Lu₃ScO₆ (No. 148) was studied in r2SCAN meta-GGA, where its ε(0) equals 12.6.
BaCrSe2F (P21/m) was studied in r2SCAN meta-GGA, where its r.m.s. amplitude of vibration of selenium parallel to the a axis at 298 K equals 0.113 Å, its rms displacement of Se along the b axis at 298 K equals 0.087 Å, its √⟨u_c²⟩ of Se at 298 K equals 0.089 Å, its r.m.s. amplitude of vibration of fluorine parallel to the a axis at 298 K equals 0.104 Å, its rms displacement of F along the b axis at 298 K equals 0.116 Å and its √⟨u_c²⟩ of F at 298 K equals 0.167 Å.